DFT results

formula, symmetry, system, functional, theoretical band gap [eV]
Al3N2As, P3m1, on the lattice of Ga3N2As, GGA-PBEsol, 0.00